{"compound": "ordered Mg0.25Hg0.75Se0.25Te0.75", "space_group": "P4/mmm, No. 123", "method": "PBEsol", "ρ [g/cc]": 8.722, "avg. NN distance rNN [Å]": 2.945, "unit-cell parameter a [Å]": 5.930, "c [Å]": 5.889, "mean bond length between the Mg site and its 6 nearest neighbours [Å]": 2.958}